Formula  Symmetry  System  Functional  Remark  Result
anti-bixbyite Mg3As2  -  Li atom occupying a Mg lattice site  r2SCAN with HSE06 band edges  further charges may be stable  (0/-1) defect level above the top of the valence band 0.23 eV; (0/-1) defect level below the bottom of the conduction band 1.82 eV
BaAgSb  P63/mmc  Sr on Ag's site  r2SCAN+rVV10 with HSE06 band edges  -  (+1/0) defect level above the top of the valence band 0.46 eV; (+1/0) defect level below the bottom of the conduction band 0.05 eV
Al1 As1 S1 Zn1  R3m, #160  Al on the Zn site  HSE  -  (+1/0) defect level above the top of the valence band 2.24 eV; (+1/0) defect level below the bottom of the conduction band 0.03 eV
In2Te2Se  Cc  Co on In's site, site 4a at 0.05 0.26 0.51  r2SCAN+rVV10 with HSE06 band edges  -  (0/-1) defect level above the top of the valence band 0.35 eV; (0/-1) defect level below the bottom of the conduction band 1.33 eV